According to r2SCAN, the zirconium iridium silicide ZrIrSi (space group Pnma, no. 62) has a net spin moment of 0.00 Bohr magnetons per atom.

At the HSE06 with independent particles, at long wavelengths level, ScF3 (space group Pm-3m) shows a long-wavelength birefringence in the independent-particle approximation with HSE06 bands of 0.000 and a n(0) (HSE06, IPA) of 1.40. Experiment gives it a refractive index of 1.401 (at 589 nm).